DFT results

Within r²SCAN+rVV10, Ag(111) in contact with Ta$_2$O$_5$(100) is found to have a vertical distance across the interface of 2.41 Å. Pt(001) in contact with Ca-terminated CaSnO$_3$(010) was studied in r²SCAN+rVV10, where its vertical distance across the interface equals 2.41 Å. Ir(001) in contact with LaScO$_3$(100) was studied in r²SCAN+rVV10, where its vertical distance across the interface equals 1.58 Å. Pt(001) in contact with HfSiO$_4$(101) was studied in r²SCAN+rVV10, where its vertical distance across the interface equals 2.17 Å. Ti(0001) in contact with Hf-terminated SrHfO$_3$(010) was studied in r²SCAN+rVV10, where its vertical distance across the interface equals 1.32 Å. Cd(0001) in contact with CaWO$_4$(001) was studied in r²SCAN+rVV10, where its vertical distance across the interface equals 2.77 Å. Within r²SCAN+rVV10, TiN(001) on BeO(11−20) (wurtzite structure) is found to have a vertical distance across the interface of 2.75 Å. Cu(001) on ZrO2(100) (polar orthorhombic hafnia structure) was studied in r²SCAN+rVV10, where its vertical distance across the interface equals 1.71 Å. Within r²SCAN+rVV10, Cr(110) in contact with anatase-structured TiO$_2$(101) is found to have a vertical distance across the interface of 1.51 Å. TiN(001) in contact with BeAl$_2$O$_4$(100) was studied in r²SCAN+rVV10, where its vertical distance across the interface equals 2.06 Å. Sn(100) on LaScO3(100) (orthorhombic perovskite structure) was studied in r²SCAN+rVV10, where its vertical distance across the interface equals 2.11 Å. Within r²SCAN+rVV10, Nb(110) on TiC(110) (rock salt structure) is found to have a vertical distance across the interface of 1.23 Å. Ir(001) on MgWO4(010) (wolframite structure) was studied in r²SCAN+rVV10, where its vertical distance across the interface equals 2.16 Å. Rh(001) in contact with AlF$_3$(11$\bar{2}$0) was studied in r²SCAN+rVV10, where its vertical distance across the interface equals 1.93 Å. Within r²SCAN+rVV10, TiAl(101) in contact with polar orthorhombic hafnia-structured HfO$_2$(100) is found to have a vertical distance across the interface of 1.43 Å. Within r²SCAN+rVV10, CuPd(110) in contact with CuAlO$_2$(01$\bar{1}$2) is found to have a vertical distance across the interface of 2.05 Å.